* Cd2LaZn3 (P6/mmm): DFT-HSE06 density of states N(E) averaged over approximately E_F ± 0.2 eV 0.339 states/eV per atom
* Ag2B2SeTe3 (C2), -1.5% biaxial strain in the (001) plane: r²SCAN0 computed electronic band gap 2.49 eV
* CuRh2Ba (R-3m): DFT-PBEsol resistivity ρ at 300 K 55.8 micro-ohm cm
* Pd4Mn4Ge (I4/mmm), on the lattice of Ag4Pd4Ge: DFT-r2SCAN nearest-neighbor distance averaged over all atoms 2.681 angstrom, mean distance d_avg of the 12 nearest atoms from the Mn site 2.816 angstrom
* AgCdInS3 (Cm): DFT-r2SCAN lowest zone-centre optic mode frequency (negative when imaginary) 32.53 1/cm
* SnLu2N (R-3m): DFT-r2SCAN E_form -1.30 eV/atom
* ThLi2Cs2O4 (C2/m): r²SCAN0 computed electronic band gap 5.99 eV
* Ag2HgGeS2Te2 (C2): optB88-vdW volume per atom 28.3 A^3/atom